First-principles data

crystal & symmetry & theory & result \\
\hline
VCuSb (vanadium copper antimonide) & I4/mmm, No. 139 & DFT-r2SCAN & V spin moment magnitude (with SOC) 1.50 μ_B \\
FrAmSe₄ (francium americium selenide) & P4/nbm, No. 125 & r2SCAN+rVV10 & Am spin moment magnitude (with SOC) 5.87 μ_B; total spin magnetic moment with spin-orbit coupling 5.89 μB per formula unit \\
intermetallic Sc₂Fe₃Pt & P6₃/mmc, No. 194 & DFT-r2SCAN & Sc spin moment magnitude (with SOC) 0.52 μ_B; Fe spin moment magnitude (with SOC) 2.76 μ_B; Pt spin moment magnitude (with SOC) 0.32 μ_B; total spin magnetic moment with spin-orbit coupling 6.54 μB per formula unit \\
HfFeBC & P4/nmm & DFT-r2SCAN & Fe spin moment magnitude (with SOC) 1.73 μ_B \\
TlCuF4 & I4/mcm & DFT-r2SCAN & Cu spin moment magnitude (with SOC) 0.67 μ_B; total spin magnetic moment with spin-orbit coupling 0.54 μB per formula unit \\
CrGeWO₆ & P4₂nm, No. 102 & r2SCAN+U & Cr spin moment magnitude (with SOC) 2.41 μ_B; W spin moment magnitude (with SOC) 0.46 μ_B \\
NpHS & P6̄m2, No. 187 & DFT-r2SCAN & Np spin moment magnitude (with SOC) 3.05 μ_B \\
intermetallic CoIr₂ & Cmcm, No. 63 & DFT-r2SCAN & Co spin moment magnitude (with SOC) 1.90 μ_B \\
NaPuVBr₆ (sodium plutonium vanadium bromide) & P3̄1c, No. 163 & r2SCAN+U & Pu spin moment magnitude (with SOC) 4.65 μ_B; V spin moment magnitude (with SOC) 2.60 μ_B \\
PbCrSn2Cl8 & P-1 & r2SCAN+U+rVV10 & Cr spin moment magnitude (with SOC) 3.46 μ_B \\
Tl₂U₃OsO₁₂ (thallium uranium osmium oxide) & Cm, No. 8 & DFT-r2SCAN & Os spin moment magnitude (with SOC) 1.17 μ_B \\
Li₂AgPtCl₈ (lithium silver platinum chloride) & P1̄, No. 2 & DFT-r2SCAN & Ag spin moment magnitude (with SOC) 0.27 μ_B \\
AcNiH₄ (actinium nickel hydride) & P2₁/m, No. 11 & DFT-r2SCAN & Ni spin moment magnitude (with SOC) 0.39 μ_B \\
C₁₄H₁₀Au₂CuN₆ & P2₁/c, No. 14 & r2SCAN+rVV10 & Cu spin moment magnitude (with SOC) 0.68 μ_B; total spin magnetic moment with spin-orbit coupling 1.00 μB per formula unit \\
HgPuO₄ (mercury plutonium oxide) & P2₁/c, No. 14 & DFT-r2SCAN & Pu spin moment magnitude (with SOC) 1.67 μ_B; total spin magnetic moment with spin-orbit coupling 1.86 μB per formula unit \\
Hf2FeCu3Al2 & P3m1 & DFT-r2SCAN & Fe spin moment magnitude (with SOC) 1.66 μ_B \\
Na₂PuGeSe₄ & P2/m, No. 10 & r2SCAN+rVV10 & Pu spin moment magnitude (with SOC) 4.01 μ_B \\
TaV2Te6 & C2/m & r2SCAN+rVV10 & V spin moment magnitude (with SOC) 1.75 μ_B \\
Na₃Mn₂PuSe₆ (sodium manganese plutonium selenide) & C2/m, No. 12 & DFT-r2SCAN & Mn spin moment magnitude (with SOC) 4.19 μ_B; Pu spin moment magnitude (with SOC) 4.17 μ_B; total spin magnetic moment with spin-orbit coupling 12.88 μB per formula unit \\
Na3BiPu2S6 & C2/m & DFT-r2SCAN & Pu spin moment magnitude (with SOC) 4.56 μ_B \\
Sc2TaCo9 & R-3m & DFT-r2SCAN & Sc spin moment magnitude (with SOC) 0.36 μ_B; Ta spin moment magnitude (with SOC) 0.43 μ_B; total spin magnetic moment with spin-orbit coupling 11.93 μB per formula unit \\
Ba3Rh2Au2 & C2/m & DFT-r2SCAN & Rh spin moment magnitude (with SOC) 0.28 μ_B \\
CsCuNpSe₃ (cesium copper neptunium selenide) & Cmcm, No. 63 & r2SCAN+rVV10 & Np spin moment magnitude (with SOC) 2.91 μ_B \\
intermetallic VPd₂Pt₆ & C2/m, No. 12 & DFT-r2SCAN & V spin moment magnitude (with SOC) 1.27 μ_B \\